{"formula": "Bi2SnCd", "sg": "Fm-3m, cubic", "case": "at 1.5 GPa", "xc": "LDA (VWN)", "mean density of states in a window of roughly ±0.2 eV centred on E_F [states/eV per atom]": 0.581, "average band velocity magnitude at E_F [10⁵ m/s]": 8.550}
{"formula": "Y3ScGeBiS2", "sg": "Pm, monoclinic", "xc": "optB88-vdW", "mean density of states in a window of roughly ±0.2 eV centred on E_F [states/eV per atom]": 0.308}
{"formula": "LiPt8", "sg": "I4/mmm, tetragonal", "xc": "r²SCAN+rVV10", "mean density of states in a window of roughly ±0.2 eV centred on E_F [states/eV per atom]": 0.879}
{"formula": "Ga3Zn3Cd2", "sg": "R32, rhombohedral", "xc": "DFT-HSE06", "mean density of states in a window of roughly ±0.2 eV centred on E_F [states/eV per atom]": 0.259}
{"formula": "Fe5Ga", "sg": "P4/mmm", "xc": "DFT-r2SCAN", "mean density of states in a window of roughly ±0.2 eV centred on E_F [states/eV per atom]": 0.631, "DOS spin polarization near E_F [%]": -51.06, "largest on-site spin moment [μB]": 2.756}
{"formula": "PdSn4", "sg": "Ccce", "case": "+2% uniaxial strain along [100]", "xc": "WC", "remark": "doubtful", "mean density of states in a window of roughly ±0.2 eV centred on E_F [states/eV per atom]": 0.417}
{"formula": "HfPtCuIn", "sg": "F-43m", "xc": "MS2", "mean density of states in a window of roughly ±0.2 eV centred on E_F [states/eV per atom]": 0.364, "average band velocity magnitude at E_F [10⁵ m/s]": 4.823}
{"formula": "Pt4Ti3Mg", "sg": "R-3m, rhombohedral", "case": "on the lattice of MgTi3Co4", "xc": "DFT-PBEsol", "mean density of states in a window of roughly ±0.2 eV centred on E_F [states/eV per atom]": 0.705}
{"formula": "FeSn2", "sg": "I4/mcm", "case": "+1.5% shear strain between [100] and [001]", "xc": "DFT-r2SCAN", "mean density of states in a window of roughly ±0.2 eV centred on E_F [states/eV per atom]": 0.429, "DOS spin polarization near E_F [%]": -4.60, "largest on-site spin moment [μB]": 2.131, "experimental value": "unstrained FeSn2 (C16 (CuAl2 type), I4/mcm): ordered moment = 1.64 μB (for Fe, 5 K)"}
{"formula": "Sc6O", "sg": "P-31m, trigonal", "xc": "M06-SX", "mean density of states in a window of roughly ±0.2 eV centred on E_F [states/eV per atom]": 0.768}
{"formula": "AgRhF6", "sg": "R-3, rhombohedral", "xc": "DFT-PBEsol", "mean density of states in a window of roughly ±0.2 eV centred on E_F [states/eV per atom]": 0.681, "DOS spin polarization near E_F [%]": -72.79, "largest on-site spin moment [μB]": 0.898}
{"formula": "Ag7Cu2", "sg": "P-31m, trigonal", "case": "at 6 GPa", "xc": "DFT-HSE06", "mean density of states in a window of roughly ±0.2 eV centred on E_F [states/eV per atom]": 0.200}
{"formula": "Bi2GaIn", "sg": "Pmm2, orthorhombic", "case": "on the lattice of InGaSb2", "xc": "WC", "mean density of states in a window of roughly ±0.2 eV centred on E_F [states/eV per atom]": 0.406, "average band velocity magnitude at E_F [10⁵ m/s]": 10.02}
{"formula": "Ni4Pt4Fe", "sg": "I4/mmm, tetragonal", "xc": "DFT-r2SCAN", "mean density of states in a window of roughly ±0.2 eV centred on E_F [states/eV per atom]": 0.620, "DOS spin polarization near E_F [%]": -47.87, "largest on-site spin moment [μB]": 3.287}
{"formula": "Sr2Rh2Fe", "sg": "Immm", "xc": "DFT (LDA)", "remark": "not the ground state", "mean density of states in a window of roughly ±0.2 eV centred on E_F [states/eV per atom]": 0.973, "DOS spin polarization near E_F [%]": -39.24, "largest on-site spin moment [μB]": 2.741}
{"formula": "Cu7Nb", "sg": "Fm-3m, cubic", "case": "-1.6% biaxial strain in the (001) plane", "xc": "DFT-r2SCAN", "remark": "doubtful", "mean density of states in a window of roughly ±0.2 eV centred on E_F [states/eV per atom]": 0.447, "largest on-site spin moment [μB]": 1.036}
{"formula": "TaLa2MgO6", "sg": "R-3, rhombohedral", "xc": "r²SCAN-L", "mean density of states in a window of roughly ±0.2 eV centred on E_F [states/eV per atom]": 0.428}
{"formula": "Sn2In3PtSr3", "sg": "P-62m, hexagonal", "xc": "mBEEF", "mean density of states in a window of roughly ±0.2 eV centred on E_F [states/eV per atom]": 0.368}
{"formula": "Rh4TiMg3", "sg": "P4/mmm, tetragonal", "xc": "r²SCAN-L", "mean density of states in a window of roughly ±0.2 eV centred on E_F [states/eV per atom]": 0.393}
{"formula": "CaAu2Sn7", "sg": "I4/mmm", "case": "+2.25% uniaxial strain along [001], other dimensions held", "xc": "r²SCAN+SOC", "mean density of states in a window of roughly ±0.2 eV centred on E_F [states/eV per atom]": 0.414}
{"formula": "WTiSe4", "sg": "P2/m, monoclinic", "case": "on the lattice of HfWSe4", "xc": "r²SCAN+rVV10", "mean density of states in a window of roughly ±0.2 eV centred on E_F [states/eV per atom]": 0.622, "Voigt–Reuss–Hill shear modulus [GPa]": 25.09, "aggregate Young's modulus Y (VRH) [GPa]": 58.83, "isotropic Poisson ratio (VRH)": 0.172}
{"formula": "AgSe2Br6", "sg": "P-1, triclinic", "case": "at 1 GPa", "xc": "rev-vdW-DF2", "mean density of states in a window of roughly ±0.2 eV centred on E_F [states/eV per atom]": 0.359}
{"formula": "Si2CSn", "sg": "Pmm2", "case": "at 1.5 GPa", "xc": "DFT-r2SCAN", "remark": "doubtful: the average over energy may be far from the value at the Fermi level itself, and can even change the other way", "mean density of states in a window of roughly ±0.2 eV centred on E_F [states/eV per atom]": 0.380}
{"formula": "SnFe3Ge", "sg": "R-3m, rhombohedral", "case": "spins 120° order", "xc": "AM05", "mean density of states in a window of roughly ±0.2 eV centred on E_F [states/eV per atom]": 1.451, "largest on-site spin moment [μB]": 1.546, "relative energy ΔE (FM start = 0) [meV per Fe atom]": 220.9}